Simulation summary

1. Ta2HfC2 [P-3m1, no. 164], dilute limit of Cu doping: r2SCAN meta-GGA heat of solution of Cu 2.03 eV, heat of solution of Cu at saturation 2.03 eV, change of volume by one atom of Cu -3.0 Å³, excess of the heat at saturation over that from the element 0.00 eV
2. Ir2Co8Mn5Si5 [I4/m, no. 87], dilute limit of Cu doping: r2SCAN meta-GGA heat of solution of Cu 0.96 eV, heat of solution of Cu at saturation 0.96 eV, change of volume by one atom of Cu 0.1 Å³, excess of the heat at saturation over that from the element 0.00 eV
3. Re2W7B4C7 [P3m1, no. 156], dilute limit of Cu doping: r2SCAN meta-GGA heat of solution of Cu 2.73 eV, heat of solution of Cu at saturation 2.73 eV, change of volume by one atom of Cu -0.8 Å³, excess of the heat at saturation over that from the element 0.00 eV
4. GaHf2C [P6_3/mmc, no. 194], dilute limit of Cu doping: r2SCAN meta-GGA heat of solution of Cu 1.02 eV, heat of solution of Cu at saturation 1.21 eV, change of volume by one atom of Cu -1.2 Å³, excess of the heat at saturation over that from the element 0.19 eV
5. TiZr2Hf2C3N2 [Cm, no. 8], dilute limit of Cu doping: r2SCAN meta-GGA heat of solution of Cu 2.43 eV, heat of solution of Cu at saturation 2.43 eV, change of volume by one atom of Cu 8.5 Å³, excess of the heat at saturation over that from the element 0.00 eV
6. TiHfB4 [P6/mmm, no. 191], dilute limit of Cu doping: r2SCAN meta-GGA heat of solution of Cu 1.45 eV, heat of solution of Cu at saturation 1.49 eV, change of volume by one atom of Cu 9.1 Å³, excess of the heat at saturation over that from the element 0.04 eV
7. MoTiC2 [P6_3/mmc, no. 194], dilute limit of Cu doping: r2SCAN meta-GGA heat of solution of Cu 3.59 eV, heat of solution of Cu at saturation 3.59 eV, change of volume by one atom of Cu -0.4 Å³, excess of the heat at saturation over that from the element 0.00 eV
8. WTiC2 [R-3m, no. 166], dilute limit of Cu doping: r2SCAN meta-GGA heat of solution of Cu 3.31 eV, heat of solution of Cu at saturation 3.31 eV, change of volume by one atom of Cu 0.6 Å³, excess of the heat at saturation over that from the element 0.00 eV
9. W3Ta [Pm-3n, no. 223], dilute limit of Cu doping: r2SCAN meta-GGA heat of solution of Cu 0.20 eV, heat of solution of Cu at saturation 0.20 eV, change of volume by one atom of Cu -6.9 Å³, excess of the heat at saturation over that from the element 0.00 eV
10. Co4UB4 [P4_2/nmc, no. 137], dilute limit of Cu doping: r2SCAN meta-GGA heat of solution of Cu 0.99 eV, heat of solution of Cu at saturation 0.99 eV, change of volume by one atom of Cu 1.4 Å³, excess of the heat at saturation over that from the element 0.00 eV
11. Ti13C12 [R-3, no. 148], dilute limit of Cu doping: r2SCAN meta-GGA heat of solution of Cu 2.64 eV, heat of solution of Cu at saturation 2.64 eV, change of volume by one atom of Cu 9.3 Å³, excess of the heat at saturation over that from the element 0.00 eV
12. V4C3N [Pm-3m, no. 221], dilute limit of Cu doping: r2SCAN meta-GGA heat of solution of Cu 2.54 eV, heat of solution of Cu at saturation 2.54 eV, change of volume by one atom of Cu 8.5 Å³, excess of the heat at saturation over that from the element 0.00 eV
13. Mo4Ta [I4/m, no. 87], dilute limit of Cu doping: r2SCAN meta-GGA heat of solution of Cu 1.50 eV, heat of solution of Cu at saturation 1.50 eV, change of volume by one atom of Cu -5.0 Å³, excess of the heat at saturation over that from the element 0.00 eV
14. SrTa2N2 [R-3m], dilute Cu solute: r2SCAN meta-GGA heat of solution of Cu 1.40 eV, heat of solution of Cu at saturation 1.55 eV, change of volume by one atom of Cu -1.0 Å³, excess of the heat at saturation over that from the element 0.15 eV
15. MnV2B2 [P4/mbm, no. 127], dilute limit of Cu doping: r2SCAN meta-GGA heat of solution of Cu 0.90 eV, heat of solution of Cu at saturation 1.25 eV, change of volume by one atom of Cu 1.3 Å³, excess of the heat at saturation over that from the element 0.36 eV
16. Co3FeB4 [Pm, no. 6], dilute limit of Cu doping: r2SCAN meta-GGA heat of solution of Cu 0.33 eV, heat of solution of Cu at saturation 0.33 eV, change of volume by one atom of Cu 0.5 Å³, excess of the heat at saturation over that from the element 0.00 eV